Simulation summary

a-InGaZnO (In:Ga:Zn = 2:3:1), O atom (bonded to 1 In and 2 Ga; 2.70 Å from the defect) at an O vacancy holding one H (charge +1; as H on metal; the missing O was bonded to 2 In and 1 Ga; nearest metals Ga at 1.7 Å, In at 2.1 Å, In at 3.3 Å, In at 3.5 Å and Ga at 3.6 Å) by HSE06 on r²SCAN geometries (remark: such values missed their lab check; a learned potential made the glass) => NQCC C_Q for ¹⁷O 3.18 MHz
a-InGaZnO (In:Ga:Zn = 1:2:1), O atom (bonded to 2 In and 2 Zn; 3.59 Å from the defect) at interstitial H (charge -1; as H on metal; nearest metals Zn at 1.8 Å, In at 1.9 Å, Zn at 2.8 Å, Ga at 3.0 Å and Zn at 3.2 Å) by r2SCAN (remark: not checked against measurements; a learned potential made the glass; usually not the lowest form at this charge; includes a lasting rearrangement of the glass; without the cell's charged background, about 0.2 eV higher per unit of positive charge; with the core hole its sign may differ) => initial-state chemical shift of the O 1s binding energy from its mean in the defect-free film -0.04 eV, O 1s binding energy shift in the initial-state approximation, relative to the same atom without the defect -0.10 eV
4-layer WSe2 slab with the stacking sequence AbA/BcB/CaC/BcB, stacking sequence read from the bottom up, capital letters denote anions by r²SCAN+rVV10 (remark: not checked against measurements) => E_b per interface 21.82 meV/Å²
Al/Ir(111) (single adatom) by RPBE (remark: the same calculation in r2SCAN+rVV10 missed its lab check on barriers) => hopping diffusion barrier E_hop along the lowest-barrier direction 0.226 eV
aqueous cleavage of the B-N bond of B(OH)2-NHBH2 (a cluster model of boron nitride) by H3PO4, 3 added explicit waters, c(etchant) = 1 mol/L, along the associative path by ωB97M-V/SMD//B3LYP-D4 (remark: this method missed its lab check) => gas-phase electronic component of the free-energy barrier at 25 °C 19.5 kJ/mol, continuum solvation component of the Gibbs free energy barrier at 25 °C 15.2 kJ/mol, ZPE contribution to ΔG‡ at 25 °C -1.3 kJ/mol, thermal enthalpy term ΔH‡_therm of the Gibbs energy of activation at 25 °C -4.9 kJ/mol, −TΔS‡ at 25 °C 62.7 kJ/mol
TiSi2 (Fddd), Cl trapped at a vacancy of Ti by r²SCAN+rVV10 on rescaled r²SCAN geometries (remark: not checked against measurements) => base-10 logarithm of the number of vacancies per host atom needed to bind half of the chlorine atoms at 100 °C -37.4, base-10 logarithm of the number of vacancies per host atom needed to bind half of the chlorine atoms at 400 °C -21.1, base-10 logarithm of the number of vacancies per host atom needed to bind half of the chlorine atoms at 800 °C -13.5
the gas-phase dissociation Ta(O)H2 → TaH2 + O by r²SCAN-D4//ωB97X-D3(BJ) (remark: not checked against measurements; a ground state's spin is unsure) => ΔE_diss(0 K) 8.60 eV
bare Cu(111), tricarbonyl(trimethylenemethane)ruthenium adsorbed on a full inhibitor layer of butylamine (bound by BuNH2 → C4H10N* + ½ H2; 6.1 per nm²), less one molecule per cell,, 1.48 nm² cell by rev-vdW-DF2//r²SCAN+rVV10 (remark: not checked against measurements) => molecular ΔE_ads (negative for binding) -0.44 eV